Simulation summary

Task: estimate the rev-vdW-DF2 result for the band of the bend of OH bonded to Ga and In (the 4th highest in wavenumber of 4 such; one mode per cell) at the reacting site before the step O-H* + O-AlCl2* → (O)2AlCl* + HCl (earlier: AlCl3 monomer binds at O-H and loses Cl as HCl) on a-InGaZnO4 with 6.9 surface OH sites per nm² (slab model with a cell area of 1.2 nm²) (remark: such values missed their lab check in r2SCAN+rVV10; one small patch, and a learned potential made the glass; other bonds also changed, which the equation doesn't show).
Answer: harmonic frequency 584 1/cm

Task: estimate the DFT-r2SCAN result for Ru on the W site at the coincidence interface between tetragonal WSi2(110) and Ti-terminated TiN(111) (areal solute density 1/0.71 nm⁻², commensurate 4:9 surface cells, θ = 0.2°, ε(TiN) = 1.2%, 0.4%) (remark: not checked against measurements; an idealized interface, with no sites tried inside the TiN).
Answer: segregation energy at the most stable site, relative to a substitutional site in bulk WSi2 (negative = favorable segregation) -1.24 eV

Task: estimate the ωB97M-V/SMD//B3LYP-D4 result for Ge–Si bond oxidation by aqueous H2O2/NH3 in the GeH2(OH)-SiH3 cluster model of SiGe (stepwise oxidation mechanism, with 3 additional explicit waters, etchant as a preformed complex at 1 M) (remark: this method missed its lab check; ωB97M-V's barriers for Ge and SiGe are far above those from measured etch rates).
Answer: activation free energy at 25 °C (largest rise from the reactants or any earlier minimum) 70.2 kJ mol⁻¹ and log10 of the Eyring rate constant per bond (s⁻¹) at 25 °C and 1 M preassociated etchant 0.5

Q: What does DFT-r2SCAN give for an H atom (neighbours Ga at 1.64 Å (which has 3 O), Zn at 1.72 Å (3 O); nearest O at 2.56 and 2.75 Å) at an O vacancy holding one H (charge +1; as H on metal; the missing O was bonded to 1 Ga and 3 Zn; nearest metals Ga at 1.7 Å, Zn at 2.0 Å, Zn at 2.3 Å, Zn at 2.4 Å and Zn at 3.4 Å) in amorphous GaZnO_x (Ga/Zn = 1/5) (remark: such values missed their lab check, which had only other elements; a learned potential made the glass)?
A: The electric quadrupole coupling constant C_Q of the ²H nucleus is 0.066 MHz and the quadrupole asymmetry parameter η is 0.46.

Q: What does LAK on r²SCAN geometries give for an O atom (bonded to 3 Ga; 3.79 Å from the defect) at an O vacancy holding two H (charge +2; as one H on metal and a hydroxyl; the missing O was bonded to 3 Ga; nearest metals Ga at 1.6 Å, Ga at 2.6 Å, Ga at 3.0 Å, Ga at 3.3 Å and Ga at 3.3 Å) in amorphous GaZnO_x (Ga/Zn = 5/1) (remark: such values missed their lab check; a learned potential made the glass)?
A: The NQCC C_Q for ¹⁷O is 4.60 MHz.

Q: What does DFT-r2SCAN give for an O–Ta defect pair (OSe–TaW) in 2H-tungsten(IV) selenide (2H polytype, at the measured lattice, charge -1, atom: O with 2 W at 2.07 Å and 1 Ta at 2.08 Å, part of the defect)?
A: The ground-state partial charge on oxygen from Bader analysis is -1.14 e.

Task: estimate the r²SCAN+rVV10 result for a bilayer of GaSe-type Ga2SSe (S-Ga-Ga-Se from the bottom) on H-MoTe2 with its upper layer shifted 5/12 of the cell's long diagonal from AbA AccA stacking (sites lettered from the bottom, anions in capitals, strained to a common lattice, AbA BaaB is at 1/3) (remark: not checked against measurements).
Answer: energy relative to AbA BaaB stacking 9.31 meV per unit cell, vdW gap d_vdW (atomic plane to atomic plane) 3.459 angstrom and change in electrostatic potential from the bottom vacuum to the top vacuum 244.6 mV

Q: What does HSE06 on r²SCAN geometries give for an O atom (bonded to 2 Ga and 1 Zn; 2.69 Å from the defect) at an O vacancy with one H 4.1 Å away (charge -1; as H on metal; the missing O was bonded to 2 Ga and 1 Zn; the metals nearest to the vacant site are Zn at 1.3 Å, Ga at 1.4 Å, Ga at 2.5 Å, Ga at 3.3 Å and Ga at 3.7 Å) in amorphous Ga-Zn oxide (Ga:Zn = 2:1) (remark: such values missed their lab check; a learned potential made the glass; metals trap two of the electrons; includes a lasting rearrangement of the glass)?
A: The NQCC C_Q for ¹⁷O is 3.83 MHz.

Q: What does optB86b-vdW on r²SCAN geometries give for vacancy-mediated migration of Cr in vanadium aluminium carbide (V2AlC) (P6_3/mmc) (substituting for Al, as a complex with a vacant Al site) (remark: not checked against measurements)?
A: The solute–vacancy binding energy (positive = attractive) is -0.03 eV.

Q: What does PBEsol (partly with r²SCAN force constants) + T-matrix and Boltzmann transport give for Er on Hf's site in monoclinic HfO2 (P21/c) (charge -1, no free-carrier scattering, averaged over directions) (remark: the same calculation in r2SCAN missed its lab check on dopants that give free carriers; the defect's scattering is probably a little low; the host's anharmonic force constants fit less well than usual)?
A: The defect concentration for a 10% reduction in lattice thermal conductivity at 300 K is 3.7e+20 per cm³.

Task: estimate the G0W0@r²SCAN + r²SCAN relaxation energies result for Bi on Se's site in MgZn7Se8 (F-43m) (an ordered alloy, on the 16e site with 4 Zn neighbours at a mean 2.47 Å) (remark: spin-orbit coupling matters here, and is left out; the host's gap may be too narrow; not converged with the cell's size; not checked against measurements).
Answer: acceptor level (0/-1) above E_v 1.49 eV

Task: estimate the r²SCAN ΔSCF on r²SCAN+rVV10 geometries result for a Ga atom (in CH4GaO; bonded to O and C, and to 2 O of the surface) of the adsorbed product of the step O-GaMe2* + H2O → O-GaMe(OH)* + CH4 (earlier: GaMe3 binds at O-H and loses Me as CH4) on hydroxylated β-Ga2O3(010) (5.8 terminal OH/nm², 5.8 bridging OH/nm²) (adsorption density 0.73 nm⁻²) (remark: its lab check passed, but had no case like this; its calibration, in a metal, may not carry over; the product may have lower forms).
Answer: Ga 2p3/2 core-level binding energy (CLBE, from the surface's pre-adsorption vacuum level, aligned to one measured peak) 1122.98 eV

Q: What does DFT-PBEsol give for Ca-substituted polar orthorhombic HfO2 with Ca on 6.25% of cation sites and 3.12% of the O sites vacant to compensate it ((111) film biaxially strained by 0%, one Hf30Ca2O62 SQS, P reversal in 32 f.u., lowest path found, path unconstrained) (remark: not checked against measurements)?
A: The polarization switching barrier is 29.2 meV per formula unit.

Q: What does ωB97X-D3(BJ) give for gaseous Cr(CO)5(CNMe)⁻ (doublet, in loosely held pieces, anion of: pentacarbonyl(methyl isocyanide)chromium)?
A: The minimum internuclear distance r_min(Cr–C) is 1.817 angstrom.

Task: estimate the HSE06//r²SCAN+rVV10 result for the reaction 1/2 Cl2(g) → Cl(surface) on initially clean Si(111)-(2×2) adatom–rest-atom surface after adsorption of 10.4 Cl atoms per nm² (in-plane supercell area: 1.53 nm2) (remark: r2SCAN+rVV10 missed its lab check on metals; a rebuilt layer, which a real surface needn't reach).
Answer: coverage-averaged reaction energy, 0 → this coverage -2.32 eV and mean energy change of the reaction on going from 7.8 nm⁻² to this coverage -1.66 eV

Q: What does RPBE//r²SCAN+rVV10 give for initially clean Rh(100) after adsorption of 13.9 Cl atoms per nm² (in-plane supercell area: 1.15 nm2) (remark: a rebuilt layer, which a real surface needn't reach; r2SCAN+rVV10 missed its lab check on level shifts; r2SCAN+rVV10's magnetism here may be an artefact)?
A: The Φ is 6.57 eV and the change in work function from the unmodified surface is 1.65 eV.